r²SCAN, against HSE06's band edges run on rhombohedral lanthanum bismuth oxide (LaBiO3) (No. 161), iron-on-bismuth substitution finished: donor ionization energy = 3.18 eV, acceptor ionization energy = 2.52 eV, deepest defect energy level (above the VBM or below the CBM, whichever is closer) = 1.87 eV
r²SCAN, against HSE06's band edges run on zinc selenide, sulfur interstitial defect finished: donor ionization energy = 1.99 eV, deepest defect energy level (above the VBM or below the CBM, whichever is closer) = 0.43 eV
r²SCAN, against HSE06's band edges run on Y2WO6 (P2/c), Ca on Y's site finished: donor ionization energy = 3.84 eV, deepest defect energy level (above the VBM or below the CBM, whichever is closer) = 1.16 eV, ionisation energy E_A of the calcium acceptor measured from the valence-band edge = 1.16 eV
r²SCAN, against HSE06's band edges run on monoclinic HZO (No. 14), bismuth-on-hafnium substitution finished: donor ionization energy = 3.46 eV, acceptor ionization energy = 1.91 eV, deepest defect energy level (above the VBM or below the CBM, whichever is closer) = 1.91 eV
r²SCAN, against HSE06's band edges run on orthorhombic yttrium molybdate (No. 32), tin-on-molybdenum substitution finished: donor ionization energy = 2.91 eV, acceptor ionization energy = 2.12 eV
r²SCAN, against HSE06's band edges run on K2NiF4-type dicalcium silicate (No. 139), arsenic interstitial defect finished: donor ionization energy = 3.51 eV, acceptor ionization energy = 2.92 eV, deepest defect energy level (above the VBM or below the CBM, whichever is closer) = 2.92 eV
r²SCAN, against HSE06's band edges run on wurtzite silicon carbide, iron-on-silicon substitution finished: donor ionization energy = 2.33 eV, acceptor ionization energy = 1.32 eV, deepest defect energy level (above the VBM or below the CBM, whichever is closer) = 1.32 eV
r²SCAN+rVV10, against HSE06's band edges run on triclinic Te3SeO8 (No. 2), iron-on-selenium substitution finished: donor ionization energy = 2.77 eV, acceptor ionization energy = 1.22 eV, deepest defect energy level (above the VBM or below the CBM, whichever is closer) = 1.22 eV
r²SCAN, against HSE06's band edges run on tetragonal Al2CTe (No. 122), hydrogen interstitial defect finished: donor ionization energy = 0.17 eV, deepest defect energy level (above the VBM or below the CBM, whichever is closer) = 0.17 eV, acceptor ionization energy = 1.23 eV, E_f(H_i⁺, E_F = E_VBM) = 0.26 eV
r²SCAN, against HSE06's band edges run on triclinic CuGe12Si16P3 (No. 1), iron interstitial defect finished: donor ionization energy = 0.44 eV, deepest defect energy level (above the VBM or below the CBM, whichever is closer) = 0.15 eV
a hydrogen-like model (on r²SCAN's band mass) run on rhombohedral indium aluminum oxide (In3AlO6) (No. 148), copper interstitial defect (remark: a hydrogen-like estimate) finished: donor ionization energy = 0.03 eV
a hydrogen-like model (on r²SCAN's band mass) run on orthorhombic magnesium heptaboride (No. 74), sodium interstitial defect (remark: a hydrogen-like estimate) finished: donor ionization energy = 0.01 eV, deepest defect energy level (above the VBM or below the CBM, whichever is closer) = 0.01 eV
a hydrogen-like model (on r²SCAN+rVV10's band mass) run on orthorhombic Sc2TeS2 (No. 71), sodium interstitial defect (remark: a hydrogen-like estimate) finished: donor ionization energy = 0.03 eV, deepest defect energy level (above the VBM or below the CBM, whichever is closer) = 0.03 eV
r²SCAN+rVV10, against HSE06's band edges run on cubic magnesium zinc telluride (Mg3ZnTe4) (No. 215), germanium-on-tellurium substitution finished: donor ionization energy = 2.21 eV, acceptor ionization energy = 1.50 eV, deepest defect energy level (above the VBM or below the CBM, whichever is closer) = 1.32 eV
r²SCAN, against HSE06's band edges run on monoclinic dysprosium oxide, cobalt interstitial defect (remark: 4f levels left out) finished: donor ionization energy = 1.33 eV, acceptor ionization energy = 5.32 eV, deepest defect energy level (above the VBM or below the CBM, whichever is closer) = 2.59 eV
a hydrogen-like model (on r²SCAN+rVV10's band mass) run on orthorhombic tetraindium tritelluride (No. 58), beryllium interstitial defect (remark: a hydrogen-like estimate) finished: donor ionization energy = 0.00 eV, deepest defect energy level (above the VBM or below the CBM, whichever is closer) = 0.01 eV
r²SCAN, against HSE06's band edges run on trigonal magnesium zinc oxide (Mg2ZnO3) (No. 164), carbon interstitial defect finished: donor ionization energy = 2.41 eV, acceptor ionization energy = 3.97 eV, deepest defect energy level (above the VBM or below the CBM, whichever is closer) = 2.41 eV
a hydrogen-like model (on r²SCAN's band mass) run on monoclinic tungsten trioxide (No. 14), hydrogen interstitial defect (remark: a hydrogen-like estimate) finished: donor ionization energy = 0.02 eV, deepest defect energy level (above the VBM or below the CBM, whichever is closer) = 0.02 eV
r²SCAN, against HSE06's band edges run on Zn3BeS4 (R3m), interstitial Ni finished: donor ionization energy = 2.36 eV, acceptor ionization energy = 3.55 eV, deepest defect energy level (above the VBM or below the CBM, whichever is closer) = 1.47 eV
r²SCAN, against HSE06's band edges run on corundum-type Ta2Mg4O9, iron interstitial defect finished: donor ionization energy = 0.85 eV, deepest defect energy level (above the VBM or below the CBM, whichever is closer) = 2.30 eV
r²SCAN, against HSE06's band edges run on monoclinic barium strontium molybdenum nitride (Ba7Sr5Mo4N16) (No. 4), iridium-on-molybdenum substitution finished: donor ionization energy = 1.28 eV, acceptor ionization energy = 2.31 eV, deepest defect energy level (above the VBM or below the CBM, whichever is closer) = 1.28 eV
r²SCAN+rVV10, against HSE06's band edges run on BaIn2Se4 (Fddd), V on In's site finished: donor ionization energy = 1.79 eV, acceptor ionization energy = 2.24 eV, deepest defect energy level (above the VBM or below the CBM, whichever is closer) = 0.88 eV
a hydrogen-like model (on r²SCAN's band mass) run on monoclinic Zn3TeS2 (No. 9), iodine-on-tellurium substitution (remark: a hydrogen-like estimate) finished: donor ionization energy = 0.03 eV, deepest defect energy level (above the VBM or below the CBM, whichever is closer) = 0.03 eV
r²SCAN+rVV10, against HSE06's band edges run on tetragonal SnCd2SiAs4 (No. 82), cobalt-on-silicon substitution finished: donor ionization energy = 0.67 eV, acceptor ionization energy = 0.49 eV, deepest defect energy level (above the VBM or below the CBM, whichever is closer) = 0.42 eV